Computed values

At the r2SCAN level, NO₂Ti₂ [No. 166] shows a volume of 11.2 Å³ per atom.
At the r2SCAN+rVV10 level, a (100)-oriented As₅Mg₂Sn₂Tl surface [No. 1] shows a surface energy of 0.75 J/m².